rhombohedral ordered Ge₀.₁₂₅Si₀.₈₇₅ in R3m, no. 160, neutral V(Si) (site 7 of 14), 48-atom simulation cell, Ge-rich chemical potentials
functional: PBEsol
remark: doubtful: a label or description may not fit the structure that was computed
E_f: 2.59 eV